Relaxed structures from a DFT study of these cases:
- an N vacancy with added 2 H near the interface of Si3N4 on the polar faces of GaN
- an N vacancy near the interface of Si3N4 on the polar faces of GaN

They can include metastable forms and reference structures, such as a clean host or a free molecule. Learned potentials proposed many of the starting structures, and made any amorphous part.

A periodic cell (Ga75H23N145Si50, charge +3), relaxed in r2SCAN:
293
Lattice="11.4786 0 0 -0.4415 11.4701 0 -0.2932 -0.2245 23.9293" pbc="T T T"
H 7.226 10.315 0.042
N 10.188 1.211 0.475
N 0 6.585 0.587
N 9.161 4.386 0.681
N 1.708 0.414 0.835
N 7 1.96 0.79
N 6.134 4.997 0.776
N 3.05 5.764 0.846
N 2.171 8.84 0.84
N 10.553 9.617 0.794
N 4.34 11.091 0.831
N 3.837 2.705 0.883
N 0.751 3.532 0.881
N 8.306 7.352 0.939
N 5.267 8.077 0.902
N 7.433 10.4 1.025
Ga 8.744 2.485 1.27
Ga 9.252 10.955 1.339
Ga 0.421 1.644 1.404
Ga 5.703 3.17 1.421
Ga 4.737 6.262 1.432
Ga 1.777 7.011 1.375
Ga 10.131 7.833 1.379
Ga 0.852 10.171 1.401
Ga 6.567 0.281 1.499
Ga 3.376 0.893 1.494
Ga 2.577 4.085 1.491
Ga 10.929 4.841 1.45
Ga 7.848 5.561 1.478
Ga 3.918 9.328 1.509
Ga 7.004 8.612 1.572
N 8.804 2.505 3.275
N 10.11 7.848 3.325
N 9.231 10.938 3.307
N 6.548 0.205 3.43
N 3.481 0.95 3.426
N 0.369 1.733 3.359
N 5.664 3.266 3.372
N 2.572 4.008 3.422
N 10.965 4.825 3.357
N 7.88 5.551 3.388
N 4.813 6.32 3.389
N 1.694 7.087 3.352
N 3.914 9.367 3.419
N 0.824 10.125 3.367
N 7.008 8.616 3.47
Ga 1.691 0.447 4.007
Ga 10.099 1.239 3.997
Ga 7.023 2.009 3.974
Ga 3.909 2.742 4.031
Ga 0.806 3.508 4.008
Ga 9.21 4.268 3.994
Ga 6.106 5.037 4.021
Ga 3.025 5.811 3.992
Ga -0.05 6.599 4.02
Ga 8.356 7.337 4.021
Ga 2.126 8.86 4.021
Ga 10.541 9.649 3.98
Ga 7.47 10.428 4.014
Ga 5.235 8.087 4.057
Ga 4.353 11.16 4.062
N 7.017 2.008 5.938
N 9.219 4.288 5.939
N 10.541 9.66 5.935
N 1.697 0.471 5.971
N 10.103 1.242 5.957
N 3.911 2.76 5.979
N 0.814 3.523 5.96
N 6.124 5.049 5.961
N 3.028 5.818 5.95
N -0.062 6.59 5.965
N 8.351 7.354 5.957
N 5.237 8.109 5.989
N 2.137 8.885 5.969
N 7.469 10.428 5.962
N 4.351 11.174 6.002
Ga 6.572 0.227 6.576
Ga 3.456 0.984 6.608
Ga 0.388 1.747 6.619
Ga 8.775 2.51 6.582
Ga 5.68 3.265 6.583
Ga 2.581 4.037 6.589
Ga 10.982 4.798 6.587
Ga 7.893 5.567 6.56
Ga 4.792 6.314 6.582
Ga 1.715 7.096 6.581
Ga 10.109 7.891 6.584
Ga 7.017 8.637 6.558
Ga 3.903 9.383 6.59
Ga 0.819 10.165 6.608
Ga 9.234 10.931 6.593
N 6.563 0.225 8.541
N 8.772 2.524 8.536
N 5.675 3.272 8.541
N 10.99 4.804 8.544
N 7.893 5.591 8.503
N 4.798 6.315 8.532
N 1.717 7.104 8.526
N 10.114 7.929 8.537
N 7.016 8.65 8.506
N 3.905 9.381 8.535
N 3.458 0.998 8.571
N 0.403 1.756 8.598
N 2.582 4.042 8.553
N 0.831 10.179 8.583
N 9.242 10.945 8.554
Ga 9.206 4.321 9.132
Ga 6.14 5.054 9.133
Ga -0.062 6.616 9.103
Ga 8.349 7.377 9.101
Ga 5.252 8.108 9.089
Ga 7.471 10.43 9.12
Ga 4.336 11.17 9.118
Ga 10.101 1.263 9.18
Ga 7.007 2.013 9.151
Ga 3.906 2.785 9.185
Ga 0.838 3.543 9.228
Ga 3.026 5.823 9.161
Ga 2.142 8.879 9.17
Ga 10.559 9.7 9.243
Ga 1.719 0.476 9.254
N -0.091 6.65 11.025
N 8.357 7.413 11.041
N 5.28 8.091 11.039
N 10.087 1.297 11.13
N 7 2.005 11.122
N 9.181 4.366 11.074
N 6.149 5.045 11.094
N 3.026 5.834 11.116
N 2.159 8.853 11.132
N 7.477 10.441 11.088
N 4.306 11.131 11.072
N 3.907 2.804 11.167
N 0.834 3.57 11.243
N 1.752 0.477 11.273
N 10.579 9.768 11.284
Ga 6.52 0.198 11.608
Ga 10.944 4.891 11.643
Ga 7.025 8.649 11.59
Ga 3.95 9.321 11.65
Ga 8.77 2.586 11.709
Ga 5.694 3.278 11.715
Ga 7.873 5.67 11.71
Ga 4.81 6.316 11.66
Ga 1.652 7.057 11.694
Ga 10.107 7.935 11.718
Ga 3.542 1.005 11.759
Ga 0.369 1.758 11.848
Ga 9.179 11.04 11.801
Ga 2.604 4.099 11.886
Ga 0.942 10.138 11.921
H 4.139 1.197 13.424
H 0.219 1.561 13.392
N 6.292 -0.044 13.467
N 8.811 2.934 13.594
N 10.716 5.202 13.584
N 5.034 6.208 13.579
N 1.353 7.092 13.62
N 10.015 7.871 13.633
N 7.039 8.639 13.608
N 4.057 8.742 13.629
N 8.034 5.89 13.664
N 5.625 3.223 13.808
N 2.968 4.322 13.794
N 9.024 -0.097 13.865
N 1.604 9.83 13.867
H 6.601 3.454 14.031
H -0.093 4.533 13.991
H 4.162 9.682 14.037
Si 9.055 4.594 14.094
Si 4.588 4.688 14.223
Si -0.243 6.829 14.248
Si 8.437 7.519 14.195
Si 2.366 8.304 14.211
Si 7.052 10.439 14.167
Si 5.452 7.718 14.265
Si 5.613 1.29 14.387
H 0.484 2.692 14.428
H 9.362 10.946 14.407
Si 8.755 1.609 14.711
N 0.56 3.416 15.153
Si 0.992 10.647 15.166
Si 2.164 3.983 15.267
N 7.161 1.505 15.42
N 1.669 0.835 15.489
N 10.805 10.66 15.663
N 4.801 0.565 15.847
N 9.166 4.336 15.76
N 10.11 1.791 15.856
N 3.38 2.914 15.93
N 5.688 7.696 15.908
N 2.883 7.841 15.854
N 8.468 7.952 15.887
N 6.799 10.285 15.857
N -0.383 6.795 16.017
Si 10.581 3.441 16.131
N 4.705 5.098 16.077
H 5.537 5.71 16.188
Si -0.018 0.827 16.257
Si 3.177 1.27 16.259
H 9.098 5.146 16.365
N 1.975 5.349 16.359
Si 6.546 0.275 16.476
Si 6.951 8.643 16.451
Si 3.373 6.314 16.6
N 1.474 9.975 16.788
Si 9.817 7.623 16.893
Si 2.807 9.061 16.986
H 6.468 2.57 17.137
Si 4.407 3.575 17.104
Si 0.489 5.741 17.174
Si -0.208 10.198 17.275
N 11.055 4.196 17.579
N 5.65 2.588 17.753
H 6.737 6.147 17.838
N 2.763 1.299 17.925
N 10.447 8.919 17.932
N 0.006 0.322 17.984
N 9.342 6.463 18.074
N 7.097 8.956 18.138
N 7.09 0.385 18.155
H 2.315 0.47 18.289
N 3.333 3.996 18.343
N 3.805 6.624 18.275
H 8.74 2 18.697
N 0.578 6.702 18.651
Si 7.864 6.013 18.778
Si 3.62 8.198 18.897
Si 7.514 10.518 18.86
Si 2.618 2.605 19.01
Si 9.987 3.852 18.988
Si 5.962 1.385 19.101
N 9.665 2.167 19.086
N 8.254 4.416 19.267
Si 10.488 0.699 19.419
Si 3.793 5.242 19.399
Si 10.51 6.46 19.364
N 9.124 10.684 19.464
Si 10.208 9.266 19.642
Si 6.664 8.317 19.659
N 2.241 8.521 19.833
N 5.024 0.023 19.855
N 1.178 2.846 19.96
N 5.314 4.729 20.119
N 10.806 4.901 20.065
N 4.921 8.386 20.055
N 3.738 2.27 20.241
N 7.418 6.929 20.235
Si 1.487 7.004 20.168
N 2.346 5.514 20.347
N 9.882 7.746 20.302
N 6.788 9.94 20.324
N 6.426 2.404 20.424
Si 7.057 4.012 20.413
N 2.175 0.218 20.551
Si 0.928 4.44 20.653
N 0.046 9.792 20.672
H 4.681 7.732 20.811
Si 1.787 9.968 20.77
Si 4.996 10.103 20.836
Si 3.786 0.683 20.854
Si 4.912 3.216 20.892
Si 1.146 1.493 21.123
H -0.33 10.64 21.13
N 11.023 0.856 21.181
Si 8.696 7.37 21.487
H 0.167 8.149 21.625
N 0.627 7.24 21.692
N 3.316 9.999 21.716
Si 7.395 10.167 21.961
N 7.314 4.315 22.137
N 8.424 0.326 22.171
N 0.644 4.735 22.347
N 8.239 8.758 22.313
N 9.48 5.998 22.374
N 5.666 10.291 22.431
N 4.139 0.97 22.507
N 10.088 2.984 22.536
N 4.527 3.619 22.491
H 5.448 6.117 22.532
H 7.624 0.84 22.56
Si 9.845 1.237 22.552
N 1.678 2.265 22.571
Si -0.25 6.147 22.74
Si 8.923 4.354 22.841
Si 5.768 4.736 22.975
Si 4.151 10.893 23.048
Si 3.418 2.401 23.105
Si 0.344 3.277 23.107
H 1.932 8.605 23.75
H 10.197 9.381 23.703
H 5.01 7.887 23.813
H 7.966 7.257 23.857

A periodic cell (Ga75H23N145Si50, charge +1), relaxed in r2SCAN:
293
Lattice="11.4786 0 0 -0.4415 11.4701 0 -0.2932 -0.2245 23.9293" pbc="T T T"
H 7.216 10.313 0.038
N 10.17 1.203 0.472
N -0.019 6.577 0.579
N 9.142 4.38 0.679
N 1.692 0.408 0.844
N 6.984 1.956 0.797
N 6.117 4.993 0.775
N 2.157 8.834 0.834
N 10.537 9.61 0.789
N 4.324 11.082 0.827
N 3.816 2.699 0.88
N 0.731 3.526 0.874
N 3.035 5.759 0.851
N 8.29 7.347 0.937
N 5.253 8.071 0.897
N 7.417 10.396 1.023
Ga 8.733 2.478 1.258
Ga 9.237 10.952 1.33
Ga 0.403 1.64 1.394
Ga 5.683 3.168 1.409
Ga 10.912 4.837 1.438
Ga 4.724 6.256 1.424
Ga 1.756 7.005 1.362
Ga 10.117 7.824 1.369
Ga 0.837 10.164 1.394
Ga 6.546 0.274 1.488
Ga 3.366 0.887 1.484
Ga 2.557 4.076 1.48
Ga 7.832 5.555 1.47
Ga 3.904 9.323 1.502
Ga 6.99 8.608 1.564
N 8.794 2.503 3.271
N 1.682 7.085 3.345
N 10.1 7.845 3.32
N 9.222 10.934 3.302
N 6.538 0.201 3.423
N 3.472 0.946 3.42
N 0.358 1.731 3.355
N 5.652 3.264 3.367
N 2.56 4.005 3.415
N 10.954 4.823 3.35
N 7.87 5.55 3.384
N 4.803 6.319 3.384
N 3.905 9.363 3.414
N 0.814 10.12 3.363
N 6.998 8.613 3.465
Ga 1.682 0.444 4
Ga 10.089 1.236 3.994
Ga 7.013 2.007 3.966
Ga 3.898 2.74 4.025
Ga 0.796 3.506 4.004
Ga 9.201 4.266 3.99
Ga 6.096 5.034 4.018
Ga 3.015 5.808 3.985
Ga -0.059 6.596 4.016
Ga 8.346 7.335 4.018
Ga 2.117 8.856 4.018
Ga 10.532 9.645 3.977
Ga 7.461 10.426 4.01
Ga 5.226 8.085 4.055
Ga 4.344 11.157 4.058
N 7.013 2.01 5.929
N 9.216 4.29 5.934
N 3.024 5.818 5.944
N 10.536 9.658 5.93
N 1.693 0.469 5.962
N 10.099 1.241 5.952
N 3.905 2.76 5.972
N 0.81 3.523 5.954
N 6.12 5.051 5.956
N -0.065 6.59 5.96
N 8.347 7.355 5.954
N 5.233 8.11 5.985
N 2.134 8.884 5.962
N 7.464 10.428 5.957
N 4.348 11.174 5.994
Ga 6.567 0.229 6.577
Ga 3.451 0.984 6.61
Ga 0.387 1.746 6.621
Ga 8.772 2.51 6.58
Ga 5.674 3.266 6.582
Ga 2.578 4.037 6.592
Ga 10.98 4.798 6.59
Ga 7.889 5.567 6.561
Ga 4.787 6.315 6.585
Ga 1.713 7.096 6.583
Ga 10.107 7.891 6.589
Ga 7.013 8.638 6.562
Ga 3.899 9.386 6.594
Ga 0.816 10.164 6.609
Ga 9.231 10.929 6.595
N 6.564 0.234 8.535
N 8.778 2.53 8.528
N 5.673 3.278 8.53
N 2.584 4.045 8.548
N 10.995 4.806 8.543
N 7.895 5.594 8.501
N 4.799 6.32 8.53
N 1.722 7.107 8.522
N 10.118 7.929 8.537
N 7.018 8.656 8.507
N 3.906 9.387 8.531
N 9.246 10.945 8.549
N 3.458 1 8.56
N 0.408 1.757 8.591
N 0.834 10.176 8.572
Ga 7.009 2.026 9.148
Ga 9.212 4.326 9.138
Ga 6.14 5.057 9.14
Ga -0.053 6.618 9.113
Ga 8.352 7.381 9.108
Ga 5.25 8.115 9.099
Ga 7.473 10.441 9.127
Ga 4.334 11.178 9.135
Ga 10.107 1.265 9.18
Ga 3.906 2.783 9.201
Ga 0.846 3.541 9.24
Ga 3.027 5.824 9.173
Ga 2.145 8.883 9.187
Ga 1.724 0.469 9.269
Ga 10.568 9.703 9.257
N -0.072 6.651 11.028
N 8.364 7.42 11.044
N 5.285 8.101 11.04
N 10.095 1.299 11.12
N 7.011 2.038 11.105
N 9.195 4.376 11.074
N 6.158 5.053 11.094
N 3.032 5.838 11.117
N 2.171 8.857 11.133
N 7.481 10.462 11.089
N 4.315 11.149 11.07
N 1.749 0.46 11.246
N 3.912 2.806 11.156
N 0.848 3.567 11.245
N 10.59 9.767 11.281
Ga 6.518 0.237 11.6
Ga 7.032 8.667 11.581
Ga 8.787 2.591 11.71
Ga 5.683 3.287 11.725
Ga 10.966 4.892 11.658
Ga 7.882 5.674 11.723
Ga 4.813 6.32 11.666
Ga 1.668 7.069 11.731
Ga 10.124 7.936 11.722
Ga 3.955 9.347 11.672
Ga 3.52 1.006 11.843
Ga 0.388 1.743 11.847
Ga 9.199 11.043 11.811
Ga 2.626 4.098 11.918
Ga 0.964 10.132 11.985
H 3.842 1.131 13.399
H 0.245 1.513 13.382
N 6.373 0.118 13.466
N 8.877 2.924 13.588
N 10.743 5.205 13.588
N 5.069 6.239 13.571
N 1.374 7.084 13.638
N 10.034 7.87 13.626
N 7.048 8.678 13.597
N 4.092 8.799 13.615
N 8.062 5.889 13.675
N 5.67 3.255 13.817
N 2.991 4.353 13.796
N 9.091 -0.108 13.86
N 1.605 9.784 13.875
H 6.639 3.553 13.995
H -0.07 4.528 14.006
Si 9.097 4.59 14.101
H 4.139 9.703 14.113
Si 7.076 10.507 14.146
Si 8.463 7.528 14.193
Si 5.457 7.77 14.181
Si 4.583 4.762 14.328
Si -0.217 6.832 14.264
Si 2.406 8.272 14.304
H 0.516 2.636 14.443
H 9.414 10.911 14.413
Si 5.834 1.465 14.472
Si 8.869 1.604 14.725
N 0.575 3.403 15.118
Si 2.176 3.979 15.273
Si 1.057 10.545 15.255
N 1.713 0.761 15.521
N 7.314 1.539 15.481
N 10.832 10.6 15.694
N 4.936 0.784 15.801
N 9.205 4.297 15.755
N 5.82 7.741 15.843
N 6.808 10.32 15.828
N 10.195 1.75 15.87
N 3.345 2.887 15.933
N 2.995 7.794 15.852
N 8.509 7.985 15.878
N -0.407 6.779 16.024
Si 10.631 3.406 16.133
N 4.615 5.116 16.073
Si 3.231 1.238 16.243
H 5.743 6.791 16.207
Si 0.043 0.742 16.287
H 9.118 5.087 16.384
N 1.91 5.316 16.368
Si 6.559 0.315 16.488
Si 7.057 8.735 16.451
Si 3.316 6.285 16.597
Si 3.221 9.416 16.742
N 1.471 9.774 16.801
Si 9.828 7.618 16.914
Si 4.385 3.638 17.054
H 6.481 2.653 17.214
Si 0.468 5.727 17.182
Si -0.121 10.091 17.295
N 11.044 4.174 17.59
N 5.632 2.647 17.783
H 6.708 6.12 17.829
N 2.834 1.259 17.93
N 0.042 0.258 18.017
N 10.395 8.9 17.964
N 9.316 6.443 18.071
N 7.109 8.974 18.131
N 7.074 0.394 18.173
H 2.399 0.415 18.275
N 3.318 3.983 18.345
N 3.744 6.62 18.276
H 8.729 1.962 18.701
N 0.54 6.675 18.664
Si 3.52 8.271 18.726
Si 7.836 6.002 18.77
Si 7.496 10.529 18.884
Si 2.621 2.584 18.987
Si 9.966 3.829 18.981
Si 5.923 1.402 19.098
N 9.659 2.14 19.075
N 8.225 4.406 19.268
Si 10.498 0.671 19.397
Si 3.758 5.258 19.372
Si 10.481 6.441 19.372
N 9.099 10.682 19.49
Si 6.594 8.311 19.627
Si 10.176 9.253 19.652
N 2.201 8.523 19.819
N 5.01 0.033 19.877
N 1.164 2.829 19.945
N 4.852 8.406 19.979
N 5.284 4.736 20.139
N 10.769 4.875 20.073
Si 1.481 7.009 20.148
N 7.373 6.933 20.216
N 3.696 2.27 20.271
N 9.848 7.727 20.313
N 6.753 9.919 20.32
N 6.393 2.403 20.44
Si 7.011 4.015 20.402
N 2.317 5.503 20.351
N 2.154 0.2 20.556
Si 0.912 4.431 20.631
H 4.579 7.721 20.691
N 0.007 9.777 20.698
Si 1.757 9.942 20.748
Si 4.946 10.072 20.814
Si 3.762 0.676 20.856
Si 4.878 3.223 20.891
Si 1.132 1.483 21.107
N 11.006 0.852 21.185
H -0.361 10.626 21.155
Si 8.65 7.361 21.475
H 0.146 8.139 21.62
N 0.605 7.228 21.687
N 3.283 9.982 21.722
Si 7.354 10.144 21.951
N 7.287 4.314 22.137
N 8.4 0.302 22.174
N 0.615 4.721 22.338
N 8.2 8.74 22.326
N 9.447 5.99 22.377
N 5.633 10.265 22.425
H 7.598 0.827 22.54
N 4.111 0.956 22.519
Si 9.824 1.224 22.526
N 10.056 2.972 22.54
N 4.505 3.612 22.503
H 5.421 6.118 22.546
N 1.653 2.253 22.571
Si -0.275 6.138 22.716
Si 8.896 4.348 22.83
Si 5.745 4.733 22.965
Si 4.123 10.873 23.033
Si 3.394 2.391 23.096
Si 0.319 3.266 23.092
H 1.917 8.603 23.743
H 10.182 9.373 23.697
H 4.997 7.887 23.808
H 7.954 7.259 23.855

A periodic cell (Ga75H23N145Si50, charge +2, net moment 1 μB), relaxed in r2SCAN:
293
Lattice="11.4786 0 0 -0.4415 11.4701 0 -0.2932 -0.2245 23.9293" pbc="T T T"
H 7.222 10.307 0.042
N 10.176 1.201 0.475
N -0.014 6.576 0.585
N 9.147 4.378 0.681
N 1.697 0.406 0.843
N 6.989 1.953 0.796
N 6.122 4.99 0.775
N 2.161 8.832 0.839
N 10.543 9.609 0.794
N 4.329 11.082 0.83
N 3.823 2.697 0.883
N 0.737 3.524 0.879
N 3.039 5.756 0.851
N 8.295 7.345 0.941
N 5.258 8.07 0.901
N 7.423 10.393 1.026
Ga 8.736 2.477 1.265
Ga 9.242 10.949 1.337
Ga 0.409 1.637 1.4
Ga 5.69 3.165 1.416
Ga 10.916 4.834 1.446
Ga 4.728 6.254 1.429
Ga 1.763 7.003 1.369
Ga 10.121 7.824 1.376
Ga 0.842 10.163 1.4
Ga 6.553 0.273 1.494
Ga 3.369 0.886 1.491
Ga 2.564 4.075 1.487
Ga 7.837 5.553 1.475
Ga 3.909 9.321 1.507
Ga 6.994 8.605 1.571
N 8.798 2.5 3.275
N 10.104 7.843 3.325
N 9.226 10.932 3.307
N 6.542 0.199 3.428
N 3.475 0.944 3.425
N 0.363 1.728 3.36
N 5.657 3.261 3.371
N 2.565 4.002 3.42
N 10.958 4.82 3.356
N 7.874 5.547 3.388
N 4.807 6.316 3.388
N 1.687 7.082 3.351
N 3.909 9.361 3.419
N 0.819 10.119 3.368
N 7.002 8.611 3.47
Ga 1.686 0.442 4.006
Ga 10.093 1.234 3.998
Ga 7.017 2.004 3.971
Ga 3.903 2.737 4.03
Ga 0.8 3.503 4.008
Ga 9.205 4.263 3.994
Ga 6.1 5.032 4.021
Ga 3.019 5.806 3.99
Ga -0.055 6.593 4.02
Ga 8.351 7.332 4.021
Ga 2.121 8.854 4.022
Ga 10.536 9.643 3.981
Ga 7.465 10.424 4.014
Ga 5.229 8.082 4.058
Ga 4.348 11.155 4.062
N 7.016 2.007 5.935
N 9.218 4.286 5.939
N 3.027 5.815 5.949
N 10.54 9.656 5.936
N 1.696 0.468 5.969
N 10.102 1.239 5.958
N 3.909 2.758 5.978
N 0.813 3.52 5.96
N 6.123 5.047 5.96
N -0.062 6.587 5.965
N 8.351 7.352 5.958
N 5.236 8.107 5.989
N 2.136 8.882 5.968
N 7.468 10.426 5.962
N 4.35 11.172 6.001
Ga 6.571 0.226 6.578
Ga 3.454 0.983 6.611
Ga 0.389 1.744 6.624
Ga 8.774 2.508 6.584
Ga 5.678 3.263 6.584
Ga 2.58 4.034 6.593
Ga 10.982 4.794 6.591
Ga 7.892 5.564 6.562
Ga 4.79 6.311 6.585
Ga 1.715 7.093 6.583
Ga 10.11 7.888 6.588
Ga 7.016 8.635 6.561
Ga 3.902 9.382 6.594
Ga 0.819 10.163 6.612
Ga 9.234 10.928 6.595
N 6.566 0.229 8.54
N 8.777 2.526 8.535
N 5.676 3.274 8.537
N 10.995 4.803 8.546
N 7.897 5.591 8.505
N 4.801 6.315 8.533
N 1.722 7.104 8.526
N 10.12 7.928 8.54
N 7.021 8.651 8.508
N 3.909 9.382 8.535
N 3.461 1 8.569
N 0.41 1.754 8.6
N 2.585 4.042 8.553
N 0.837 10.178 8.583
N 9.248 10.943 8.553
Ga 9.212 4.322 9.138
Ga 6.143 5.053 9.141
Ga -0.054 6.614 9.11
Ga 8.355 7.377 9.105
Ga 5.254 8.108 9.093
Ga 7.475 10.435 9.121
Ga 4.337 11.173 9.124
Ga 10.106 1.263 9.183
Ga 7.009 2.021 9.155
Ga 3.91 2.785 9.198
Ga 0.845 3.54 9.239
Ga 3.028 5.821 9.168
Ga 2.146 8.879 9.18
Ga 1.728 0.472 9.269
Ga 10.568 9.701 9.253
N -0.076 6.647 11.029
N 8.368 7.416 11.043
N 5.287 8.093 11.041
N 10.095 1.297 11.127
N 7.005 2.023 11.119
N 9.192 4.371 11.078
N 6.159 5.048 11.098
N 3.031 5.834 11.117
N 2.17 8.852 11.134
N 7.485 10.452 11.086
N 4.314 11.139 11.069
N 3.915 2.809 11.166
N 0.844 3.566 11.248
N 1.764 0.47 11.276
N 10.594 9.769 11.287
Ga 6.524 0.216 11.6
Ga 7.036 8.658 11.575
Ga 8.78 2.588 11.712
Ga 5.692 3.287 11.743
Ga 10.959 4.889 11.656
Ga 7.881 5.672 11.719
Ga 4.813 6.311 11.662
Ga 1.665 7.06 11.716
Ga 10.124 7.935 11.719
Ga 3.957 9.333 11.653
Ga 3.549 1.012 11.801
Ga 9.194 11.041 11.806
Ga 0.381 1.75 11.854
Ga 2.616 4.099 11.915
Ga 0.964 10.133 11.963
H 4.09 1.197 13.405
H 0.224 1.525 13.389
N 6.316 0.02 13.459
N 8.842 2.929 13.592
N 10.73 5.201 13.591
N 5.051 6.229 13.575
N 1.368 7.086 13.631
N 10.035 7.872 13.628
N 7.046 8.659 13.6
N 4.088 8.779 13.621
N 8.052 5.896 13.674
N 5.631 3.242 13.826
N 2.971 4.346 13.797
N 9.049 -0.104 13.863
N 1.627 9.801 13.878
H -0.086 4.524 14.007
H 6.602 3.489 14.054
Si 9.075 4.591 14.101
H 4.164 9.712 14.05
Si 7.057 10.477 14.149
Si 8.464 7.525 14.191
Si 5.469 7.753 14.176
Si 4.574 4.742 14.318
Si -0.224 6.826 14.261
Si 2.399 8.271 14.268
Si 5.668 1.363 14.409
H 0.487 2.646 14.439
H 9.378 10.928 14.411
Si 8.79 1.608 14.72
N 0.554 3.395 15.135
Si 1.023 10.585 15.213
Si 2.158 3.975 15.269
N 7.206 1.517 15.431
N 1.672 0.79 15.501
N 10.822 10.604 15.689
N 4.838 0.64 15.819
N 9.177 4.307 15.759
N 6.778 10.301 15.833
N 10.134 1.754 15.867
N 3.341 2.883 15.926
N 5.804 7.733 15.85
N 2.964 7.795 15.853
N 8.509 7.984 15.88
N -0.4 6.783 16.023
Si 10.596 3.408 16.133
N 4.61 5.108 16.069
H 5.752 6.776 16.201
Si -0.003 0.764 16.273
Si 3.178 1.252 16.257
H 9.097 5.101 16.382
N 1.908 5.318 16.366
Si 6.53 0.306 16.477
Si 7.054 8.721 16.456
Si 3.325 6.258 16.6
Si 3.091 9.246 16.834
N 1.498 9.861 16.785
Si 9.835 7.621 16.912
Si 4.38 3.629 17.051
H 6.466 2.629 17.185
Si 0.461 5.721 17.185
Si -0.133 10.129 17.294
N 11.031 4.174 17.587
N 5.615 2.61 17.752
H 6.713 6.126 17.832
N 2.786 1.265 17.933
N 0.028 0.276 18.003
N 10.437 8.902 17.959
N 9.321 6.453 18.073
N 7.109 8.969 18.135
N 7.07 0.388 18.158
H 2.335 0.435 18.288
N 3.315 3.982 18.339
N 3.759 6.611 18.277
H 8.725 1.966 18.708
N 0.547 6.673 18.664
Si 7.842 6.004 18.771
Si 3.551 8.222 18.811
Si 7.499 10.531 18.879
Si 2.613 2.59 18.995
Si 9.964 3.83 18.986
Si 5.922 1.396 19.09
N 9.655 2.142 19.081
N 8.229 4.406 19.263
Si 10.493 0.677 19.409
Si 3.765 5.242 19.381
Si 10.485 6.441 19.374
N 9.107 10.678 19.477
Si 6.622 8.313 19.641
Si 10.189 9.254 19.652
N 2.209 8.513 19.833
N 5.006 0.023 19.862
N 1.164 2.829 19.953
N 4.877 8.394 20.006
N 5.29 4.728 20.13
N 10.773 4.876 20.073
N 7.386 6.929 20.222
Si 1.476 6.997 20.16
N 3.709 2.264 20.255
N 9.856 7.731 20.31
N 6.762 9.928 20.321
N 6.4 2.399 20.425
Si 7.023 4.01 20.404
N 2.322 5.498 20.351
N 2.157 0.2 20.558
Si 0.911 4.427 20.642
H 4.627 7.72 20.739
N 0.019 9.778 20.695
Si 1.766 9.946 20.764
Si 4.96 10.082 20.824
Si 3.767 0.674 20.854
Si 4.887 3.215 20.89
Si 1.134 1.482 21.116
N 11.009 0.848 21.185
H -0.352 10.626 21.153
Si 8.663 7.36 21.483
H 0.149 8.136 21.625
N 0.607 7.226 21.691
N 3.293 9.982 21.723
Si 7.366 10.151 21.956
N 7.294 4.307 22.135
N 8.406 0.309 22.174
N 0.62 4.721 22.343
N 8.208 8.744 22.32
N 9.454 5.989 22.378
N 5.642 10.273 22.427
H 7.605 0.83 22.55
N 4.119 0.957 22.513
Si 9.829 1.224 22.539
N 10.065 2.972 22.54
N 4.511 3.609 22.498
H 5.429 6.112 22.54
N 1.66 2.254 22.573
Si -0.27 6.136 22.729
Si 8.903 4.345 22.835
Si 5.752 4.728 22.969
Si 4.131 10.878 23.04
Si 3.401 2.39 23.101
Si 0.326 3.265 23.101
H 1.922 8.6 23.748
H 10.189 9.373 23.702
H 5.001 7.884 23.812
H 7.958 7.253 23.859
